First-principles data

r²SCAN predicts that AlNiPt₂ (#65) has a d ln μ/d ln V of the magnetic moment μ of 2.97 and a bulk modulus of 220 GPa.
r2SCAN+U shifted to the HSE06 gap predicts that Cl₇K₃Ni₂ (#139) has a n(E ⊥ c) at 589 nm of 1.80 and a nc(589 nm) of 1.78.
HSE gives Se₄Te₃ (#12) a calculated energy gap including spin-orbit interaction of 0.00 eV.
r2SCAN+rVV10 shifted to the HSE06 gap gives rhodium(III) iodide (#148) a n(E ⊥ c) at 589 nm of 3.86 and a nc(589 nm) of 3.50.
HSE gives Rb3Pb2I2Br5 (I4/mmm) a calculated Eg (direct) of 2.51 eV, a calculated energy gap including spin-orbit interaction of 1.53 eV and a calculated direct band gap with SOC of 1.53 eV.
r²SCAN gives In(NO3)3 (Cc) a 44 component of the elastic stiffness tensor in Voigt notation of 15.3 GPa, a 55 component of the elastic stiffness tensor in Voigt notation of 13.5 GPa, a 66 component of the elastic stiffness tensor in Voigt notation of 10.5 GPa, a 15 component of the elastic stiffness tensor in Voigt notation of 2.1 GPa, a 25 component of the elastic stiffness tensor in Voigt notation of -7.9 GPa and a 35 component of the elastic stiffness tensor in Voigt notation of -0.5 GPa.
r²SCAN gives Ag₄Ga₂Sr (#65) a product of resistivity and electron mean free path along the least favourable axis of 15.3 ×10⁻¹⁶ Ω m².
r2SCAN shifted to the HSE06 gap predicts that Al₃NO₃ (#62) has a direct-transition absorption onset at α = 1 × 10⁴ cm⁻¹ of 6.26 eV, a calculated offset of the absorption onset above the band gap of 0.36 eV, a direct-transition absorption onset at α = 10 × 10⁴ cm⁻¹ of 7.43 eV, an absorption coefficient at 589 nm from direct transitions of 0.00 per μm and an ideal PCE at 0.5 μm absorber thickness (direct transitions only) of 0.0 %.